Calculated properties

| crystal | space group | case | method | minimum Zn–O distance at maximum stress among atoms that are neighbors in the unstrained crystal [Å] | length of the longest original Zn–O bond at the stress maximum [Å] |
|---|---|---|---|---|---|
| hexagonal zinc(II) oxide | P6₃mc | wurtzite structure, in hydrostatic tension | r2SCAN | 2.16 | 2.24 |